First-principles data

[DFT (r2SCAN)] YAgZrS4 in No. 74, H_i⁰ defect, periodic cell with 28 atoms: largest atomic shift in the host crystal = 0.918 angstrom
[DFT (r2SCAN)] Rb2OsF6 in P-3m1, neutral F interstitial, 27-atom cell: largest atomic shift in the host crystal = 1.498 angstrom
[DFT-PBEsol] Na4FeO3 in No. 9, Fe_i⁰ defect, periodic cell with 48 atoms: largest atomic shift in the host crystal = 2.513 angstrom
[DFT (r2SCAN)] BaPtIn3 in No. 129, In_i⁰ defect, periodic cell with 30 atoms: largest atomic shift in the host crystal = 2.821 angstrom
[DFT (r2SCAN)] Al4P3As in Amm2, neutral P interstitial, 32-atom cell: largest atomic shift in the host crystal = 1.628 angstrom
[DFT (r2SCAN)] Zr2Ta3WC6 in P-3m1, neutral W-on-Zr antisite, 36-atom cell (remark: doubtful: the cells may differ in a second way, such as a distortion that only some of them made, so their differences needn't come from the stated change): largest atomic shift in the host crystal = 0.202 angstrom
[DFT (r2SCAN)] Cs2MgCdP2 in P-4m2, neutral F interstitial, 24-atom cell: largest atomic shift in the host crystal = 0.069 angstrom
[DFT (r2SCAN)] LaZrN2 in No. 166, C_i⁰ defect, periodic cell with 28 atoms: largest atomic shift in the host crystal = 0.532 angstrom
[DFT (r2SCAN)] ZrSi2C3 in No. 25, Zr_i⁰ defect, periodic cell with 24 atoms: largest atomic shift in the host crystal = 1.537 angstrom
[r²SCAN+D3(BJ)] TaMoSSe3 in No. 156, Ta_i⁰ defect, periodic cell with 48 atoms: largest atomic shift in the host crystal = 0.160 angstrom
[DFT (r2SCAN)] La2Pd3ZnGe4 in No. 115, Zn_i⁰ defect, periodic cell with 30 atoms: largest atomic shift in the host crystal = 1.134 angstrom
[DFT (r2SCAN)] InGaAl2P4 in No. 38, In_i⁰ defect, periodic cell with 32 atoms: largest atomic shift in the host crystal = 2.300 angstrom
[DFT (r2SCAN)] MnIr3Al2 in No. 123, v_Mn⁰ defect, periodic cell with 24 atoms: largest atomic shift in the host crystal = 0.091 angstrom
[DFT (r2SCAN)] Ba2TiNbO6 in No. 225, Ba_i⁰ defect, periodic cell with 30 atoms: largest atomic shift in the host crystal = 0.748 angstrom
[DFT (r2SCAN)] Mg4CdZn3O8 in P3m1, neutral Cu interstitial, 48-atom cell: largest atomic shift in the host crystal = 1.317 angstrom
[DFT (r2SCAN)] Zr5BSn3 in P63/mcm, neutral Zr vacancy (17-fold site), 36-atom cell: largest atomic shift in the host crystal = 0.265 angstrom